DFT results

* SrMn2P2 (P-3m1): DFT (r2SCAN) (remark: doubtful: it relaxed to a cell whose proportions differ from the given one's by over 8%) mean atomic volume 22.1 Å³ per atom
* Ti₃InN (Pm3̄m): PET-OMat-S (machine-learned potential) mean atomic volume 14.9 Å³ per atom